crystal  symmetry  functional  density of states at the Fermi energy [per eV per atom]
tetragonal Pt₈Si  I4/mmm  r2SCAN  1.06
orthorhombic Ca₃Ir₂Zn₃  Cmcm  r2SCAN  0.34
Sb3As2  R-3m  r²SCAN+rVV10  0.45
rhombohedral Pd₄Cu₃  R3̄m  r2SCAN  0.74
monoclinic NbV₂W₃  C2/m  r2SCAN  0.78
monoclinic NiFe₂Se₄  C2/m  r2SCAN  0.34
tetragonal CaNiRhGa₂  I4̄m2  r2SCAN  0.40
tetragonal HfPd₅P  P4/mmm  r2SCAN  0.41
Sr3Zn7Al2  R-3m  r2SCAN  0.39
hexagonal Lu₂In  P6₃/mmc  r2SCAN  0.93
SrScIr4  F-43m  r2SCAN  0.93
cubic V₆CrSn  Pm3̄  r2SCAN  0.47
tetragonal Nb₅W₂  I4/mmm  r2SCAN  0.97
monoclinic Ta₂PdSe₆  C2/m  r²SCAN+rVV10  0.14
orthorhombic Hf₃Ni₆P₅  Pmmn  r2SCAN  0.39
Cu6Zn5In  Cmmm  r2SCAN  0.23
tetragonal La₂Ni₄AlSn₃  P4̄m2  r2SCAN  0.70
TiRuIr6  P4/mmm  r2SCAN  0.79
Cr3Co2N  P4132  r2SCAN  0.46
triclinic Co₇Al₁₂  P1̄  r2SCAN  0.32
rhombohedral YSc₂HfS₆  R3  r2SCAN  0.49
tetragonal Zr₂Cu₃  P4/nmm  r2SCAN  0.34
tetragonal MgRuBi  I4/mmm  r2SCAN  0.45
hexagonal Hf₃Zr₃NiSn₂  P6̄2m  r2SCAN  0.75
hexagonal Cu₃Zn₂Si  P6₃/mmc  r2SCAN  0.21
hexagonal Mg₃RhIn₃  P6₃/mmc  r2SCAN  0.37
YNiAl  Pbcm  r2SCAN  0.68
hexagonal Sc₃PtGa₂Al₃  P6̄2m  r2SCAN  0.24
monoclinic Sc₃GeTe₂  C2/c  r2SCAN  0.40
Sc6Se5S  C2/m  r2SCAN  0.12
Ba3Pd4Sn2  C2/m  r2SCAN  0.57
orthorhombic SmIrGe₂  Immm  r2SCAN  0.31